Simulation summary

| Compound | Space group | System | Method | Remark | Result |
|---|---|---|---|---|---|
| bulk diffusion of C in Ru | - | - | rev-vdW-DF2 | the same calculation in r2SCAN missed its lab check | E_m of interstitial C 1.46 eV |
| amorphous SiO2 with 1.4 free OH per nm² | - | one impact of a neutral 25 eV Cl atom, incident along the normal, on a line that passes 0.34 Å from O 0.6 Å below the top and 1.46 Å from Si 1.2 Å below the top, slab at 0 K, depths below the host's highest atom, negative above it | r2SCAN molecular dynamics | one trajectory, not a mean; a learned potential made the glass | kinetic energy carried by the projectile 0.8 fs into the trajectory 25.08 eV; kinetic energy carried by the projectile 6.2 fs into the trajectory 25.18 eV; kinetic energy carried by the projectile 11.5 fs into the trajectory 24.72 eV; kinetic energy carried by the projectile 17.2 fs into the trajectory 19.22 eV; kinetic energy carried by the projectile 22 fs into the trajectory 10.80 eV; kinetic energy carried by the projectile 25 fs into the trajectory 7.03 eV |
| Co adatom on Ag(100) | - | - | r2SCAN+rVV10 | - | ΔE for adatom–surface atom exchange -0.247 eV |
| 2H-MoS2 | - | Cl on the S site, N↑ − N↓ equivalent to 0 μB at q = +1 and 1 μB at q = 0 | DD-r2SCAN | - | offset ΔQ of the potential energy curve minima for charge states +1 and 0 1.75 amu^½ Å; largest atom displacement on changing charge state, +1/0 0.17 angstrom |
| cubic BAs | - | pair made of Si on the B site and Si on the B site, charge 0, atom: Si with 4 As at 2.28 to 2.49 Å and 1 Si at 2.53 Å, part of the defect | r2SCAN ΔSCF | such values missed their lab check; one k-point can split like atoms by about 0.3 eV; the frozen core may make Si's shifts 10 to 20% too large | ΔE_B(Si 2p) relative to Si_B (q = +1) -1.09 eV; Si 2p BE shift due to initial-state effects, relative to the Si-on-B defect at q = +1 -0.94 eV; core-hole screening contribution to the Si 2p binding-energy shift with respect to substitutional Si_B with charge +1 -0.15 eV |
| rock salt GaN with Ca on 33.3% of the cation sites and Nb on 16.7% of the cation sites | - | stress-free, one quasi-random Ga24Ca16Nb8N48 cell | PBEsol | not checked against measurements | cell parameter a 4.559 angstrom |
| second intermediate in the aqueous cleavage of the Zn-O bond of Zn(OH)(H2O)2-OZn(OH)(H2O)2 (a cluster model of an oxide of In, Ga, Zn or Sn, such as IGZO or ITO) by H2PO4⁻ | - | 3 further explicit waters, etchant at 1 mol/L, a path on which the metal first binds the new group; at this point: with the bond whole and a new group other than water on the metal | ωB97M-V/SMD//B3LYP-D4 | - | Zn(central)–O(leaving) Wiberg index 0.07; IAO partial charge of the leaving oxygen atom -0.86 e |
| beta-Ga2O3 | C2/m | C on O's site, charge -1, spin 1/2, on the O site with 3 Ga at a mean 1.87 Å, about Cs symmetry, nucleus: O with 3 Ga at 1.84 to 1.96 Å, 2.99 Å from the atom with the most spin | DD-PBE0 on HSE06 geometries | - | ¹⁷O A_iso -14.1 MHz; anisotropic ¹⁷O hyperfine coupling constant b (A∥ = a + 2b) -4.26 MHz; ¹⁷O quadrupolar coupling constant C_Q 6.70 MHz; atomic spin population (Voronoi partitioning) 0.031 electrons |